Simulation summary

1. hexagonal SiC (space group #186), Si self-interstitial at the Si-core basal 30° Shockley partial, 4H polytype, Burgers vector 1/3⟨1-100⟩, line along ⟨11-20⟩, glide plane (0001), core structure: glide set, with its core atoms paired along the line, one defect per 12.3 Å of line: r2SCAN (remark: this method missed its lab check in Si) binding energy to the dislocation (positive if they attract, Fermi level at mid-gap, charge +1 at the core and +2 in the bulk) 2.10 eV, binding energy to the dislocation (positive if they attract, charge +2) 1.86 eV, binding energy to the dislocation (positive if they attract, charge +1) 2.91 eV, binding energy to the dislocation (positive if they attract, charge 0) 3.17 eV
2. Ru self-adatom on Ru(0001) with 25 at.% Mg in the outermost layer: r2SCAN+rVV10 (remark: not checked against measurements; the slab's magnetism may be an artefact; the added element's arrangement is assumed) hopping diffusion barrier in the easiest direction 1.722 eV, barrier for exchange with a surface atom 2.277 eV
3. dried non-crystalline SiO2 featuring exposed, strained Si sites and free OH groups at an areal density of 1.4 nm⁻², reaction PH3 → PH2* + H* (with the H going to the surface's O, opening one of the surface's Si-O bonds), 1.45 nm² periodic slab model: optB88-vdW//r2SCAN+rVV10 (remark: not checked against measurements; one patch of a glass that a learned potential made; the slab has a lower form) reaction energy (from the separated reactants to the adsorbed products) -1.17 eV
4. reaction CHCHCHC* → CHCHCH* + C* on Si-terminated C54-TiSi2(111): optB88-vdW//rev-vdW-DF2 (remark: not checked against measurements; the surface itself rearranges) reaction energy (each species adsorbed separately) -0.19 eV
5. second intermediate in the aqueous cleavage of the Si-O bond of Si(OH)2-O in the ring Si(OH)2O(SiH2O) (a cluster model of strained SiO2) by water, 3 further explicit waters, in pure water, associative path; at this point: adduct: B3LYP-D4/C-PCM Si-O distance (bond to the leaving group) 1.865 Å
6. the reaction Ti(N(CH3)2)* + H* → Ti* + HN(CH3)2* on Al-terminated γ-TiAl(110): r2SCAN+rVV10//rev-vdW-DF2 (remark: this method puts whole depositions too far uphill; the energy of spin polarization is rev-vdW-DF2's; the slab's lower magnetic state isn't used) reaction energy (each species adsorbed separately) 1.05 eV
7. β-Si3N4(0001) with NH2 and NH coverages of 6.0 and 6.0 nm⁻², etch step (*N)2(*NH)SiF + HF(g) + H2O(g) → (*N)2SiF2···*NH2 + H2O(g) (HF adding across the Si-N back bond (to *NH), with H2O as the proton's relay; biaxially strained by +4%), lateral cell size: 1.62 nm²: HSE06-D3(BJ)//r2SCAN+rVV10 with a ωB97M-V cluster correction (remark: not checked against measurements) co-adsorption energy of both molecules before reaction (negative if bound) -1.12 eV, reaction energy (from the separated reactants to the separated products) 0.06 eV, reaction energy (from the separated reactants to the adsorbed products, before desorption) -0.52 eV, desorption energy of the gaseous product 0.58 eV
8. Cl on the Al site at the coincidence interface between Al3Sc(111) and N-terminated TiN(111), 0.87 nm² of interface per solute atom, surface cell ratio 1:4, relative rotation 0°, residual TiN strain -3.4% / -3.4%: r2SCAN (remark: not checked against measurements; an idealized interface, with no sites tried inside the TiN; the fracture surfaces are metastable; the conductor would break within itself first) free-surface segregation energy from a substitutional site in bulk Al3Sc (negative if bound) (solute on the Al3Sc fracture surface) -3.37 eV